Calculated properties

Formula; Space group; System; Method; Remark; Result
surface reaction cyclo[C(CH2CH3)(SiI3)CHCHCHCH](ads) → EtCp(ads) + SiI3(ads) on CoSi2(110) with mixed Co/Si termination; -; -; rev-vdW-DF2; this method missed its lab check; "forward barrier Ea,fwd, referenced to the adsorbed reactant 0.38 eV; transition-state energy referenced to the vapour-phase reactant -0.84 eV"
Si on C's site near the interface of nitrided SiO2 on the polar faces of 4H-SiC; -; 0.7 Å into the 4H-SiC from interface 1, the Si face, (0001), of 4H-SiC against nitrided SiO2, at a site bonded to 4 Si, Fermi level at the VBM of 4H-SiC, against Si and graphite; r2SCAN; "one site in one model; includes a wider rearrangement of the stack; its rebonding leaves an atom further out short of a bond; not converged with the cell's size; not checked against measurements"; defect formation energy in charge state +4 3.53 eV
post-reaction complex of the silylation WOF4 + Si2Cl6 → WO(SiCl3)F3 + SiCl3F in the gas phase; -; total electron spin 0; PBE0-D3(BJ)//ωB97X-D3(BJ); not checked against measurements; enthalpy relative to the separated reactants at 298 K -22.6 kJ mol⁻¹
V_Ga near the HfO2/GaAs(110) interface; -; 5.0 Å toward the GaAs interior from interface 2, at the lower (110) face of GaAs against HfO2, 4 As neighbour shell; HSE06; "one site in one model; a metastable level; the defect moves or rebonds away from this site; a broken-symmetry spin state; this method missed its lab check; includes rebonding"; "Franck–Condon (vertical) charge transition level, 0 → -1, above the GaAs valence band edge 1.08 eV; relaxation energy after the vertical transition from charge 0 to -1 0.80 eV; mass-weighted displacement ΔQ between charge states 0 and -1 20.2 amu^½ Å"
monoclinic ZrO2; -; Zr-site Tc, M_tot = 0 μ_B at q = +3, M_tot = 1 μ_B at q = +2; HSE06; such values missed their lab check; full width at half maximum of the emission band at 0 K for electron capture at charge +3 0.53 eV
a Si dangling bond (backed by two Si and one O) near the interface of HfSiO4 on Si(001); -; 0.6 Å into the Si from interface 2, the lower (001) face of Si against HfSiO4, total charge 0, reaction: Si-H + H′2 → Si-H′ + HH′; r²SCAN+rVV10; "one path at one site in one model; the same calculation in HSE06 missed its lab check"; "EIS − [E(neutral passivated site) + E(H2, gas)] 0.05 eV; saddle-point energy measured from the neutral passivated site and a gas-phase H2 molecule at infinite separation 2.08 eV; FS energy vs. lone neutral passivated center and H2(g) 0.04 eV"
wurtzite ZnO; -; Zn-site Mo, M_tot = 1 μ_B at q = +3, M_tot = 2 μ_B at q = +2; HISS; this method missed its lab check; "(3+/2+) level relative to the valence band maximum 1.33 eV; (3+/2+) level's depth below the conduction band minimum 2.14 eV"
wurtzite AlN; No. 186; Al-site Ti next to Al-site Sc, global-minimum configuration found for each charge state; r2SCAN; "its two charges lie on unlike sites or axes; not checked against measurements"; "(0/-) level relative to the valence band maximum 4.14 eV; pressure coefficient of ε(0/-1) − EV 11 meV/GPa; shift per unit pressure of the (0/-1) trap depth measured from the conduction band edge, EC − ET 31 meV/GPa"